Calculated properties

Task: estimate the r²SCAN result for interstitial C near the SiO2 interfaces with the +c and −c polar faces of 4H-SiC (interface model 3) (1.9 Å into the 4H-SiC from interface 1, the Si face, (0001), of 4H-SiC against SiO2, bonded to 1 C + 2 Si at charge +2, bonded to 4 Si at charge -2) (remark: one site in one model; its depth differs with its charge; the same calculation in HSE06 missed its lab check).
Answer: position of the +2/+1 charge transition level relative to the valence-band maximum of 4H-SiC 0.28 eV